Calculated properties

Crystal  Space group  Case  Functional  Result  experimental value
AgCl3Na2  Immm, #71  under biaxial strain of +2% in the (001) plane  HSE06  V/N 23 A^3/atom  -
lanthanum sesquiselenide  R-3c, #167  -  HSE06  E_form -2.2 eV/atom  La2Se3 (I-43d): formation enthalpy -933.5 kJ/mol
CuRu4Ta3  Pmmm, #47  +1.5% [001] uniaxial strain  MACE-MPA-0 (machine-learned potential)  V/N 15 A^3/atom  -
zirconium(IV) sulfide  C2/m, #12  -  PBEsol  V/N 22 A^3/atom  -
Si7Ge9  P3m1  -  r2SCAN  calculated band gap 0.4 eV  -
Ti2V  Cmcm, #63  -  HSE06  E_form 0.1 eV/atom  -
AlNbO4  F-43m  -  r2SCAN+D3(BJ)-ATM  effective mass of electrons 2.38 m_e  -
AgAl4Si  I4_1/amd, #141  -  PBEsol  V/N 18 A^3/atom  -
GeHf2N  P6_3/mmc, #194  under biaxial strain of +2.4% in the (0001) plane  LAK  V/N 16 A^3/atom  -
K3S4W  I-43m, #217  -  HSE06  V/N 29 A^3/atom  -
silver plumbite  C2/c, #15  under biaxial strain of -2.4% in the (010) plane  r2SCAN  static dielectric constant 12  -
BeRbSb  P-6m2, #187  -  AM05  E_form -0.1 eV/atom  -